Computed values

Crystal, Theory, Remark, Activation barrier from the adsorbed reactant [eV]
dissociation of adsorbed Hf(CH3) into adsorbed Hf(CH2) and H on the Hf/N-terminated HfN(100) surface, rev-vdW-DF2, "this method missed its lab check; the barrier may be too low, as DFT didn't follow the whole path", 0.56